2H-MoSe2 (P63/mmc) substitutionally doped with nitrogen to 6.7×10²⁰ cm⁻³ (2.08% of the selenium sites), ordered uncharged dopants in a bulk layered crystal, r2SCAN+rVV10-optimized lattice of the undoped material, spin-orbit effects ignored / LAK on r2SCAN+rVV10 geometries (remark: not checked against measurements; its carriers are neither clearly free nor bound; the valence band edge is ill-defined) / calculated minority-spin in-gap impurity band centroid above the valence band edge 0.15 eV / calculated E_min − EV for the minority-spin impurity band in the band gap 0.06 eV / calculated top of the minority-spin in-gap impurity band relative to the VBM 0.28 eV / in-gap impurity band (IB) occupancy for minority spin 10 % / proportion of the impurity-induced minority-spin gap states residing on nitrogen 12 % / weight of the minority-spin in-gap impurity band on the neighbors of N 16 %
vacuum-separated HfO2 (111) slab containing 5 cation planes and constructed from the non-centrosymmetric orthorhombic structure (space group Pca2_1), polar axis along c, 2 H2O adsorbed on each surface and 1 H⁺ transferred from the positive to the negative surface per 45 Å² cell / r2SCAN+rVV10 (remark: not checked against measurements) / mean d(M–O_3c) at the P⁻ surface 2.12 angstrom / average partial charge (Bader) of O with cation coordination number 3 at the negative polar surface -1.32 e / mean d(M–O_4c) at the P⁻ surface 2.17 angstrom / average partial charge (Bader) of O with cation coordination number 4 at the negative polar surface -1.34 e / average cation–OH bond length for 1-fold coordinated OH on the negative polar surface 2.08 angstrom / mean q_Bader of OH bound to 1 cation (P− surface) -0.69 e
amorphous Al2O3 with 7.2 OH per nm², HCOOH adsorbed, 1.11 nm² cell / transition-state theory on optB88-vdW//r2SCAN+rVV10 (remark: not checked against measurements; includes a surface proton's move; one patch of a glass that a learned potential made; the slab has a lower form) / kB T² d ln k_des/dT for molecular desorption at 250 °C 1.18 eV / log10 k_des (k_des in s⁻¹) for desorption of the intact molecule at 150 °C 3.5 / log10 k_des (k_des in s⁻¹) for desorption of the intact molecule at 250 °C 6.2 / log10 k_des (k_des in s⁻¹) for desorption of the intact molecule at 350 °C 8.0 / log10 k_des (k_des in s⁻¹) for desorption of the intact molecule at 450 °C 9.3
amorphous In-Zn-O with In:Zn = 1:2, Zn atom (bonded to 4 O at 1.94 to 2.03 Å) (the higher in coupling of 2 such), no defects, quench #2 / HSE06 on r2SCAN geometries (remark: such values missed their lab check; a learned potential made the glass) / electric quadrupole interaction constant C_Q(⁶⁷Zn) 12.1 MHz
saddle point for the gas-phase MoOCl4 + SiHCl3 → MoO(SiCl3)Cl3 + HCl silylation reaction, on the singlet potential energy surface / ωB97X-V / imag. freq. (abs. value) 892 1/cm / additional inter-reactant Mo–H bond distance 1.98 angstrom / Mo-H Mayer bond order (extra bond between the reactants) 0.22 / Hirshfeld group charge Q of the atoms originating from the first reactant -0.05 e
the gas-phase reaction WF2Cl4 → WFCl4 + F / r2SCAN-D4//PBE0-D3(BJ) / BDE_298 415.5 kJ mol⁻¹
gaseous Sn(OH)2, name: dihydroxotin / r2SCAN-D4//ωB97X-D3(BJ) (remark: not checked against measurements) / first vertical ionization energy 9.64 eV / IP_ad 9.27 eV / vertical EA 0.38 eV / electron affinity (adiabatic) 0.60 eV / anion vertical detachment energy 0.91 eV
amorphous In-Ga-O with In:Ga = 1:1, O atom (bonded to 1 In and 2 Ga; 2.57 Å from the defect) at interstitial H (charge -1; as a hydroxyl; nearest metals Ga at 2.4 Å, Ga at 2.5 Å, Ga at 2.5 Å, Ga at 2.8 Å and In at 2.9 Å) / r²SCAN (remark: not checked against measurements; a learned potential made the glass; it may ionize in a larger cell; metals trap two of the electrons, and in HSE06 such forms are almost never as stable as charge +1; includes a lasting rearrangement of the glass; without the cell's charged background, about 0.2 eV higher per unit of positive charge; with the core hole its sign may differ) / initial-state O 1s core-level binding energy shift relative to the O average in the defect-free film -0.27 eV / change in the atom's initial-state O 1s binding energy on introducing the defect -0.44 eV
α-quartz SiO2 in P3221, vacancy of Si next to interstitial H, charge -2, spin 1/2, about C1 symmetry, nucleus: Si with 4 O at 1.60 to 1.68 Å, 3.86 Å from the atom with the most spin / DD-PBE0 on HSE06 geometries / Voronoi spin population of the atom 0.001 electrons
freestanding (111)-oriented monoclinic ZrO2 (P21/c) thin film with a thickness of 5 cation layers, after adsorption of 3 H2O per 49 Å² on each of the two surfaces / r2SCAN+rVV10 (remark: not checked against measurements) / interlayer relaxation between cation layers 1 and 2 relative to the bulk (numbered from the surface, averaged over both faces) 0.4 % / interlayer relaxation between cation layers 2 and 3 relative to the bulk (numbered from the surface, averaged over both faces) 0.3 %
gas-phase dissociative electron attachment e⁻ + SiH3CH2SiH2Me → CH3SiH2CH2SiH2 + H⁻, parent molecule: 1,3-disilabutane / B2GP-PLYP-D3(BJ)//ωB97X-D3(BJ) (remark: not checked against measurements) / thermodynamic threshold (T = 0 K) 3.29 eV
amorphous indium gallium zinc oxide with an atomic ratio of In:Ga:Zn = 1:3:6, O atom (bonded to 1 Ga and 2 Zn; 2.66 Å from the defect) at interstitial H (charge -1; as a hydroxyl; nearest metals Zn at 2.4 Å, Zn at 2.5 Å, Ga at 2.8 Å, Ga at 2.9 Å and Zn at 2.9 Å) / LAK on r2SCAN geometries (remark: such values missed their lab check; a learned potential made the glass; it may ionize in a larger cell; metals trap two of the electrons, and in HSE06 such forms are almost never as stable as charge +1) / C_Q(¹⁷O) 4.55 MHz
zinc-blende BP in F-43m, Mo at an interstitial site (Mo_i) / HSE (remark: a lower state may be missing; this method missed its lab check on levels) / emission linewidth at 300 K for electron capture by the +1 charge state 0.23 eV
amorphous InGaZnO4 (cooled at 3 K/ps), Ga atom (with a share of the trapped electrons; neighbours O at 1.87, 1.93 and 1.98 Å; nearest metal Zn at 2.39 Å; 4.47 Å from the defect) at interstitial H (charge -1; as a hydroxyl; nearest metals Ga at 2.4 Å, Zn at 2.5 Å, Zn at 2.6 Å, In at 2.7 Å and In at 2.8 Å) / HSE06 ΔSCF on r2SCAN geometries (remark: not checked against measurements; a learned potential made the glass; metals trap two of the electrons, and in HSE06 such forms are almost never as stable as charge +1; includes a lasting rearrangement of the glass; without the cell's charged background, about 0.2 eV higher per unit of positive charge) / Ga 2p core-level shift (CLS) from the mean Ga binding energy in the pristine film -0.10 eV
N on O's site in amorphous In-Ga oxide (In:Ga = 2:1), at an O site originally bonded to Ga at 1.83 Å, In at 2.11 Å, In at 2.19 Å, Fermi level at the conduction band minimum, against ½N2 and ½O2 / HISS (remark: a learned potential made the glass; not checked against measurements, and a related check on crystals missed; a single hole may be bound too weakly; one site in one model) / ΔEf (charge 0) 4.68 eV
GaSb in F-43m, slip by 1/2[110] on the (001) plane, slip between atomic layers separated by 1.53 Å / LDA on r2SCAN geometries (remark: not checked against measurements) / unstable stacking-fault energy, relaxed only along the normal 1388 mJ/m²